compound  symmetry  system  functional  remark  result
exchange reaction Zn(C<sub>2</sub>H<sub>5</sub>)<sub>2</sub>(g) + Al(CH<sub>3</sub>)<sub>3</sub>(g) → Zn(C<sub>2</sub>H<sub>5</sub>)(CH<sub>3</sub>)(g) + Al(C<sub>2</sub>H<sub>5</sub>)(CH<sub>3</sub>)<sub>2</sub>(g)  -  -  r2SCAN-D4 on a saddle from the learned potential OrbMol-v2  not checked against measurements; DFT didn't confirm this saddle  transition-state electronic energy relative to the separated reactants (singlet path) -59.1 kJ/mol
Sr<sub>3</sub>Al<sub>2</sub>Sn<sub>2</sub>  #71  r2SCAN structure, axes a < b < c  r2SCAN+SOC  -  product ρλ of resistivity and mean free path (constant mean free path, along a) 28.8 ×10⁻¹⁶ Ω m²; product ρλ of resistivity and mean free path (constant mean free path, along b) 37.8 ×10⁻¹⁶ Ω m²; product ρλ of resistivity and mean free path (constant mean free path, along c) 302 ×10⁻¹⁶ Ω m²; product ρλ of resistivity and mean free path (constant mean free path, from the conductivity's mean over directions) 46.5 ×10⁻¹⁶ Ω m²
Cu  Fm-3m  Mn on Cu's site at the coherent twin boundary on (111)  PBEsol on r2SCAN geometries  not checked against measurements  segregation energy (on the site nearest the fault plane, negative if bound) 0.013 eV; segregation energy (on the lowest site near the fault, negative if bound) -0.005 eV
a-In<sub>2</sub>O<sub>3</sub>  -  O atom (neighbours In at 2.07 Å (which has 5 O), In at 2.08 Å (6 O), In at 2.10 Å (5 O); 2.94 Å from the defect) at an O vacancy (charge +2; the missing O was bonded to 3 In; nearest metals In at 2.4 Å, In at 2.6 Å, In at 2.8 Å, In at 3.8 Å and In at 3.9 Å), 1 eV broadening, energy scale calibrated to ZnO's measured peak  LAK with a full core hole on r2SCAN geometries  such values missed their lab check; a learned potential made the glass  onset of the O K-edge absorption (where the cross-section reaches 0.25 Mb) 530.82 eV; centroid of the O K-edge absorption (over 528 to 548 eV) 538.19 eV; peak energy of the O K-edge absorption (1st of 3 peaks) 532.6 eV; peak energy of the O K-edge absorption (2nd of 3 peaks) 535.3 eV; peak energy of the O K-edge absorption (3rd of 3 peaks) 539.6 eV
H<sub>2</sub>Se adsorption complex on clean Ru(0001)  -  coverage 0.99 per nm², reacted: split into Se (on Ru) and 2 × H (on Ru), 2 Se-H bonds opened  r2SCAN+rVV10  this method missed its lab check; other products may be lower  reactive adsorption energy from the gas (negative if exothermic) -4.48 eV
W(110) slab with a single Mn-for-W substitution at 2.2 Å depth  -  -  rev-vdW-DF2  this method missed its lab check on pure metals  substitution energy (Mn taken from a free Mn atom, W returned to solid W) -3.38 eV; segregation energy (from the like site 4.4 Å deep, negative if this site is favored) -0.08 eV
an isolated pair of neutral P and Zn atoms  -  lowest electronic state found, spin-unrestricted  scalar-relativistic r2SCAN  -  expectation value of S² (0.2 Å apart) 0.75; expectation value of S² (0.25 Å apart) 0.75; expectation value of S² (0.3 Å apart) 0.94; expectation value of S² (0.35 Å apart) 0.76; expectation value of S² (0.4 Å apart) 0.75; expectation value of S² (0.45 Å apart) 0.75
HfO<sub>2</sub>  #29  substitutional carbon on the oxygen site (C<sub>O</sub>), charge +3, spin 1/2, on the O site with 4 Hf at a mean 2.18 Å, about C1 symmetry, nucleus: C with 2 O at 1.39 Å and 3 Hf at 2.25 to 2.74 Å, part of the defect and with the most spin  HSE06  the electron may be partly the host's own  isotropic ¹³C hyperfine coupling a 81.1 MHz; axial ¹³C hyperfine coupling b (A∥ = a + 2b) 65.1 MHz; net spin on the atom (in its Voronoi cell) 0.578 electrons; net s spin on the atom (in its PAW sphere) 0.022 electrons; net p spin on the atom (in its PAW sphere) 0.325 electrons
substitutional F at a lattice site 4.5 Å below the stepped Rh(211) surface  -  -  r2SCAN+rVV10 on rescaled rev-vdW-DF2 geometries  the same calculation in rev-vdW-DF2 missed its lab check on pure metals; the slab may have a lower magnetic state  substitution energy (F taken from gaseous HF minus ½ H2, Rh returned to solid Rh) 3.54 eV
low-density a-InGaZnO<sub>4</sub> model with ρ = 4.75 g·cm⁻³  -  O atom (bonded to 2 In and 1 Ga; 3.64 Å from the defect) at an O vacancy holding two H (charge +2; as one H on metal and a hydroxyl; the missing O was bonded to 1 Ga and 2 Zn; nearest metals Ga at 1.8 Å, Zn at 2.5 Å, Zn at 2.8 Å, In at 3.1 Å and Ga at 3.7 Å)  LAK on r2SCAN geometries  such values missed their lab check; a learned potential made the glass; the sign means little, as η is near 1  quadrupole coupling C_Q of ¹⁷O -3.34 MHz
amorphous Zr2Al2O7  -  reaction Zr-O + HF → Zr-F + H-O of one molecule with one Zr-O bond, at one 2.28 Å bond picked as typical, with the attacked Zr bonded to 8 O, and the leaving O to 2 Al and 2 Zr at angles of 99°, 102° and 135° to the bond  rev-vdW-DF2 on r2SCAN+rVV10 geometries  the same calculation in r2SCAN+rVV10 missed its lab check on reaction energies; a learned potential made the glass; other bonds change too; the search is unsure in glasses with a metal; the molecule falls apart with no barrier; the attacked bond doesn't fully break  reaction energy (from the free gas and the empty glass, negative if favourable) 0.65 eV
clean (-111)-oriented monoclinic ZrO<sub>2</sub> surface  -  I atom (bonded to 2 Zr of the surface) of reacted SiH2I2 (split into H2ISi (on O and Zr) and I (on Zr)), coverage 0.75 per nm²  PBEsol ΔSCF on r2SCAN+rVV10 geometries  its lab check passed, but had no case like this; other products may be lower  core-level I 3d5/2 binding energy (from the vacuum level of the adsorbate-free surface, calibrated to one measured line) 624.08 eV